Computed values

crystal; case; theory; remark; result
zircon-type ZrSiO4; La(Zr)-La(Zr) pair, charge -1, spin 1/2, about Cs symmetry, nucleus: La with 8 O at 2.29 to 2.53 Å, part of the defect, 2.41 Å from the atom with the most spin; PBEsol on HSE06 geometries; the isotropic part lacks core polarization; "A_iso(¹³⁹La) -25.3 MHz; b(¹³⁹La) (A∥ = a_iso + 2b) 45.3 MHz"
the reaction SiH3CH3* → SiH2CH3* + H* on Si-terminated CoSi2(111) precovered with 0.7 iPr-dad per nm²; 1.49 nm² cell, iPr-dad: 1,4-diisopropyl-1,4-diazabutadiene; RPBE//rev-vdW-DF2; "DFT didn't follow the whole path; an earlier saddle may be higher"; Ea,rev (from separately adsorbed products) 0.94 eV